Calculated properties

compound & case & method & remark & ⁷¹Ga C_Q [MHz] \\
\hline
amorphous gallium zinc oxide with an atomic Ga:Zn ratio of 5:1 & Ga atom (bonded to 4 O; 3.92 Å from the defect) at an O vacancy (charge +2; the missing O was bonded to 3 Ga; nearest metals Ga at 2.2 Å, Ga at 2.3 Å, Ga at 2.4 Å, Ga at 2.9 Å and Ga at 3.3 Å) & HSE06 on r2SCAN geometries & such values missed their lab check; a learned potential made the glass & 27.7 \\
Ga$_2$O$_3$ (amorphous) & Ga atom (bonded to 5 O at 1.85 to 2.01 Å), pristine, quenched model 6 & LAK on r2SCAN geometries & such values missed their lab check; a learned potential made the glass & -18.1 \\